Simulation summary

We ran HSE06 on the V_Ge–V_Ge pair in germanium-I (at the measured lattice, charge -1, spin 1/2, about Cs symmetry, nucleus: Ge with 4 Ge at 2.45 to 2.50 Å, 2.5 Å from the atom with the most spin, mean of 2 alike, the lower in isotropic coupling's size of 2 such) (remark: this charge is never the stable one; may be spin-contaminated; the isotropic part lacks core polarization) and found that its smallest-magnitude principal value of the ⁷³Ge hyperfine tensor is -8.18 MHz, its intermediate-magnitude principal value of the ⁷³Ge hyperfine tensor is -8.99 MHz and its principal ⁷³Ge HFCC of greatest magnitude is -15.9 MHz.
When a V_Ge center in zinc-blende Si0.5Ge0.5 (an ordered alloy, charge -3, spin 1/2, about C2v symmetry, nucleus: Ge with 4 Si at 2.41 to 2.46 Å, 4.35 Å from the atom with the most spin, mean of 4 alike) is calculated with HSE06 (remark: a lower, rearranged state exists; the state is in doubt; the isotropic part lacks core polarization), the smallest-magnitude principal value of the ⁷³Ge hyperfine tensor is -5.54 MHz, the intermediate-magnitude principal value of the ⁷³Ge hyperfine tensor is -5.57 MHz and the principal ⁷³Ge HFCC of greatest magnitude is -7.95 MHz.